NaDyS$_{2}$ (R-3m, rhombohedral) by DFT (r2SCAN) -> Bader volume averaged over Na sites 9.3 Å^3, Bader volume averaged over Dy sites 15.5 Å^3, Bader volume averaged over S sites 32.7 Å^3
CuAu$_{3}$Zn$_{8}$ (Fmmm, orthorhombic) by DFT (r2SCAN) -> Bader volume averaged over Cu sites 14.4 Å^3, Bader volume averaged over Au sites 22.3 Å^3, Bader volume averaged over Zn sites 13.9 Å^3
SrAg$_{4}$In$_{2}$Al (R-3m, rhombohedral) by DFT (r2SCAN) -> Bader volume averaged over Sr sites 21.2 Å^3, Bader volume averaged over Ag sites 24.1 Å^3, Bader volume averaged over In sites 24.6 Å^3, Bader volume averaged over Al sites 11.6 Å^3
LiSrN (P4$_{2}$/mmc, tetragonal) by DFT (r2SCAN) -> Bader volume averaged over Li sites 4.1 Å^3, Bader volume averaged over Sr sites 20.9 Å^3, Bader volume averaged over N sites 29.0 Å^3
Li6CrO5Br (I-4m2) by r2SCAN+U -> Bader volume averaged over Li sites 3.2 Å^3, Bader volume averaged over Cr sites 7.4 Å^3, Bader volume averaged over Br sites 36.4 Å^3, Bader volume averaged over O sites 17.2 Å^3
BaGa$_{4}$O$_{7}$ (C2/c, monoclinic) by DFT (r2SCAN) -> Bader volume averaged over Ba sites 25.4 Å^3, Bader volume averaged over Ga sites 9.0 Å^3, Bader volume averaged over O sites 16.9 Å^3
MnRh$_{4}$Ge$_{2}$ (R-3m, rhombohedral) by DFT (r2SCAN) -> Bader volume averaged over Mn sites 9.3 Å^3, Bader volume averaged over Rh sites 16.8 Å^3, Bader volume averaged over Ge sites 12.6 Å^3
Y$_{2}$Au$_{3}$GaAl$_{4}$ (P-4m2, tetragonal) by DFT (r2SCAN) -> Bader volume averaged over Y sites 16.5 Å^3, Bader volume averaged over Au sites 34.0 Å^3, Bader volume averaged over Ga sites 22.5 Å^3, Bader volume averaged over Al sites 8.8 Å^3
TbOs2 (P63/mmc) by DFT (r2SCAN) -> Bader volume averaged over Tb sites 15.0 Å^3, Bader volume averaged over Os sites 19.3 Å^3
RbCoZrS$_{3}$ (P2$_{1}$/m, monoclinic) by DFT (r2SCAN) -> Bader volume averaged over Rb sites 26.9 Å^3, Bader volume averaged over Co sites 12.5 Å^3, Bader volume averaged over Zr sites 12.6 Å^3, Bader volume averaged over S sites 28.5 Å^3
Y$_{2}$Pd$_{3}$Pt$_{3}$ (Pmmm, orthorhombic) by DFT (r2SCAN) -> Bader volume averaged over Y sites 12.7 Å^3, Bader volume averaged over Pd sites 17.3 Å^3, Bader volume averaged over Pt sites 20.1 Å^3
magnesium tellurite (Pnma, orthorhombic) by DFT (r2SCAN) -> Bader volume averaged over Mg sites 4.9 Å^3, Bader volume averaged over Te sites 18.1 Å^3, Bader volume averaged over O sites 15.1 Å^3
SrLuCuSe2S (Cmcm) by DFT (r2SCAN) -> Bader volume averaged over Sr sites 18.9 Å^3, Bader volume averaged over Lu sites 13.9 Å^3, Bader volume averaged over Cu sites 13.6 Å^3, Bader volume averaged over Se sites 31.7 Å^3, Bader volume averaged over S sites 25.7 Å^3
cubic cesium tin trichloride by r2SCAN+rVV10 -> Bader volume averaged over Cs sites 42.0 Å^3, Bader volume averaged over Sn sites 20.7 Å^3, Bader volume averaged over Cl sites 34.9 Å^3
Tl2HfBr5Cl (I4mm) by r2SCAN+rVV10 -> Bader volume averaged over Tl sites 32.1 Å^3, Bader volume averaged over Hf sites 12.0 Å^3, Bader volume averaged over Br sites 33.9 Å^3, Bader volume averaged over Cl sites 30.0 Å^3
Nb3V3Ir2 (Pmm2) by DFT (r2SCAN) -> Bader volume averaged over Nb sites 14.1 Å^3, Bader volume averaged over V sites 11.2 Å^3, Bader volume averaged over Ir sites 23.4 Å^3
MoNi$_{2}$Rh (Pmmn, orthorhombic) by DFT (r2SCAN) -> Bader volume averaged over Mo sites 12.8 Å^3, Bader volume averaged over Ni sites 11.0 Å^3, Bader volume averaged over Rh sites 14.9 Å^3
Ca2AgIn (P4/mmm) by DFT (r2SCAN) -> Bader volume averaged over Ca sites 15.4 Å^3, Bader volume averaged over Ag sites 35.8 Å^3, Bader volume averaged over In sites 40.5 Å^3
LaMn$_{2}$CmO$_{6}$ (Pmc2$_{1}$, orthorhombic) by r2SCAN+U -> Bader volume averaged over La sites 17.4 Å^3, Bader volume averaged over Mn sites 7.7 Å^3, average Bader volume of Cm 16.4 Å^3, Bader volume averaged over O sites 12.1 Å^3
Ti$_{5}$GaGe$_{3}$ (P6$_{3}$/mcm, hexagonal) by DFT (r2SCAN) -> Bader volume averaged over Ti sites 11.2 Å^3, Bader volume averaged over Ge sites 22.4 Å^3, Bader volume averaged over Ga sites 17.3 Å^3
Pt$_{2}$Ag$_{6}$Au (C2/m, monoclinic) by DFT (r2SCAN) -> Bader volume averaged over Pt sites 19.1 Å^3, Bader volume averaged over Ag sites 15.7 Å^3, Bader volume averaged over Au sites 18.1 Å^3
K$_{4}$CaU$_{3}$S$_{12}$ (Im-3m, cubic) by r2SCAN+rVV10 -> Bader volume averaged over K sites 23.0 Å^3, Bader volume averaged over Ca sites 12.7 Å^3, Bader volume averaged over U sites 17.2 Å^3, Bader volume averaged over S sites 32.7 Å^3
titanium(IV) sulfide (R-3m, rhombohedral) by r2SCAN+rVV10 -> Bader volume averaged over Ti sites 8.6 Å^3, Bader volume averaged over S sites 25.6 Å^3
Fe3CoRh12 (P4/mmm) by DFT (r2SCAN) -> Bader volume averaged over Fe sites 9.9 Å^3, Bader volume averaged over Co sites 10.1 Å^3, Bader volume averaged over Rh sites 14.6 Å^3